crystal & symmetry & functional & remark & result \\
\hline
monoclinic Na$_{2}$Cu$_{2}$PuTe$_{4}$ & C2/m, monoclinic & r2SCAN+rVV10 & - & formation energy per atom -0.81 eV/atom \\
rhombohedral YMg$_{2}$Au$_{4}$Sn & R$\bar{3}$m, rhombohedral & DFT (r2SCAN) & - & Mg–Au nearest-neighbor distance 2.77 Å; Au–Sn nearest-neighbor distance 2.97 Å; Y–Au nearest-neighbor distance 3.03 Å \\
Rh2Zn3 & P4/m & DFT (r2SCAN) & metallic, and in good metals electrons carry most of the heat & Pugh's ductility index (B/G) 2.47; longitudinal speed of sound 5.11 km/s; transverse sound velocity 2.62 km/s; Debye sound velocity v$_{D}$ 2.93 km/s; Debye temperature (Θ$_{D}$) 367 K; glass limit of κ$_{lat}$ 1.0 W/(m·K) \\
Ag3Au4Zn2 & C2/m & DFT (r2SCAN) & - & Au–Zn nearest-neighbor distance 2.72 Å; nearest-neighbour Ag–Ag distance 2.81 Å; Ag–Au nearest-neighbor distance 2.82 Å \\
Sn2Se3 & Pnma & r2SCAN+rVV10 & - & dE_g/dP -234 meV/GPa; calculated slope of E$_{g}$ versus the natural logarithm of volume 4.39 eV; hydrostatic bulk modulus 18.8 GPa \\
orthorhombic LaTiSbO$_{6}$ & Pna2$_{1}$, orthorhombic & DFT (r2SCAN) & - & VB1–VB2 splitting 0.00 eV \\
rhombohedral ordered YAs$_{0.5}$P$_{0.5}$ & R$\bar{3}$m, rhombohedral & DFT (r2SCAN) & - & free-carrier plasma energy without interband screening 1.76 eV; lowest plasmon energy ħω_pl 10.91 eV; opaque-surface solar absorptance α$_{sol}$ 63 %; light transmittance τ$_{v}$ of a 10 nm layer 41 %; hyperbolic spectral bandwidth Δ(ħω) 0.00 eV; mean interband ε″ (800–2500 nm) 6.1 \\
monoclinic LaAgSi$_{2}$ & P2$_{1}$/m, monoclinic & DFT (r2SCAN) & - & principal component of the electric field gradient at the lanthanum site 3.79 ×10²¹ V/m²; η$_{Q}$(La) 0.70; absolute value of eQV_zz/h at the lanthanum nucleus 18.9 MHz; highest-frequency La NQR line 3.83 MHz; principal component of the electric field gradient at the silver site 5.90 ×10²¹ V/m²; η$_{Q}$(Ag) 0.68 \\
CePt2GaSi & P4/nmm & DFT (r2SCAN) & - & resistivity–mean free path product along the worst axis 34.7 ×10⁻¹⁶ Ω m² \\
CaPtH6 & R-3m & r2SCAN shifted to the HSE06 gap & - & ordinary refractive index at 589 nm 2.27; refractive index n$_{c}$ at 589 nm 2.31 \\
orthorhombic BiPdTe & Pmn2$_{1}$, orthorhombic & r2SCAN+rVV10 & - & absolute value of eQV_zz/h at the palladium nucleus 31.7 MHz; highest-frequency Pd NQR line 9.09 MHz; principal component of the electric field gradient at the tellurium site -15.0 ×10²¹ V/m²; η$_{Q}$(Te) 0.86 \\
rhombohedral ZnNiTi(PO$_{4}$)$_{3}$ & R3c, rhombohedral & r2SCAN+U & - & N(E$_{F}$) 0.086 per eV per atom \\